At the DFT (r2SCAN) level, Nb6Ga3N2 (space group P63/mcm) shows a density of 7.97 g/cm³, an energy above competing phases of 88 meV/atom, a cohesive energy of 5.84 eV/atom and a states at Fermi level of 0.31 per eV per atom.

According to r2SCAN+rVV10, W2C(101) on a BAs(111)A substrate, coincidence cell 3 (remark: this method failed a lab check: work of separation) has a work of separation of 3.72 J/m².

At the r2SCAN+rVV10 level, Cu(100) on a ZrB12(100) substrate, coincidence cell 4 shows a work of separation of 2.91 J/m², a shortest distance across of 2.17 Å and a contact potential of 0.659 eV.

At the r2SCAN+rVV10 level, CdO(100) on a GaPO4(10-12) substrate shows a work of separation of 1.30 J/m², a shortest distance across of 1.85 Å and an interface dipole of -3.82 eV.